Calculations on Pd4Sc5Si6 (space group Immm, orthorhombic) with DFT-r2SCAN yield an optical absorption per unit volume of a small spherical particle in water between 400 and 700 nm of 13 μm²/μm³ and an optical absorption per unit volume of a small spherical particle in water between 700 and 1350 nm of 4.7 μm²/μm³.
Calculations on F6MnTl2Zn (space group Fm-3m, cubic) with r2SCAN+U yield a Tl 6s electron count per atom (filled states) of 1.9, an occupied Tl 6s band centre relative to the VBM of -3.00 eV, a Tl 6p electron count per atom (filled states) of 0.5, an occupied Tl 6p band centre relative to the VBM of -4.40 eV, a Zn 3d electron count per atom (filled states) of 10 and an occupied Zn 3d band centre relative to the VBM of -4.69 eV.
With r2SCAN+rVV10, we obtain for HfK2O6Sb2 (space group P-3m1, trigonal) a theoretical minimum direct band gap with spin-orbit coupling of 3.73 eV.
With DFT-r2SCAN, we obtain for Cs2F6Se (space group P-3m1, trigonal) an energy spacing of the two uppermost valence bands of 2.15 eV.